First-principles data

crystal, symmetry, case, theory, result, expt.
monoclinic Cu₃Ga₄Se₈, Pm, -, r²SCAN+rVV10, net magnetic moment μ 0.00 μB per atom, -
Hf3C2P2, P-3m1, (0001) surface, r2SCAN, workfunction 5.03 eV, -
YB6, Pm-3m, -, r2SCAN, G-modulus 88 GPa; Young's modulus 227 GPa, Young's modulus = 383 GPa
(010) orthorhombic Rb₂GeCl₄ surface, Pnma, -, r²SCAN+rVV10, γ_surf 0.22 J/m2, -